According to rev-vdW-DF2, NH₂ adsorbed on a (0001) ruthenium surface already carrying 1.9 ethylcyclopentadienyl ligands per square nanometer (slab cell with a surface area of 1.59 nm²) has a smallest bond length between N of the adsorbate and Ru of the surface of 2.10 Å and an internal N-H bond length of the adsorbate of 1.02 Å.